AuPdO₂ [C2/m, no. 12] | r2SCAN meta-GGA | mean atomic volume 13.9 A^3/atom
AgNaSe [F4̄3m, no. 216] | TASK | electron effective mass m* 0.16 mₑ
LaPdSi [I41md] | r2SCAN+SOC | enthalpy of formation -1.00 eV atom⁻¹
ordered Ga₀.₈Al₀.₂P₀.₄As₀.₆ [R3m, no. 160], +3% biaxial strain in the (0001) plane, other dimensions held | r2SCAN meta-GGA (remark: without LO-TO splitting) | highest phonon wavenumber at q = 0 (without LO–TO splitting) 392 1/cm
Al₂SrTe₄ [P4/nbm, no. 125], -1% biaxial strain in the (110) plane | MN15 | calculated lowest direct band-gap energy E_dir 3.513 eV
RbClF [I4/mmm] | DFT (PBEsol) | Hill shear modulus 9.12 GPa | Young's modulus (Voigt–Reuss–Hill average) 24.00 GPa | elastic constant C11 33.56 GPa | elastic constant C12 15.70 GPa | elastic constant C13 9.99 GPa
CdPd₅ [P2/m, no. 10] | HSE06 hybrid DFT | mean atomic volume 15.6 A^3/atom
ordered Sn₀.₁Si₀.₄Ge₀.₅ [Imm2, no. 44] | vdW-DF3-opt1 (remark: doubtful: the gap is so narrow that the bands may be inverted) | electron effective mass m* 0.26 mₑ
Pb2CdSnS4 [R3m] | r2SCAN meta-GGA | enthalpy of formation -0.62 eV atom⁻¹
Rb₃PSe₄ [I4̄3m, no. 217] | evGW0@PBEsol | calculated band-gap energy 3.74 eV
C₃FN [P2₁/m, no. 11] | PET-OMAD-S+D3(BJ) (machine-learned potential) | mean atomic volume 15.9 A^3/atom
beta-tellurium trioxide, -3% biaxial strain in the (11-20) plane | DFT (PBEsol) | static relative permittivity 14.2